Benchmark for Ni9S8 (C222)

Density: calculated: r²SCAN 5.48 g/cm³ | lab: 5.273 g/cm³ (godlevskite, calculated from X-ray cell)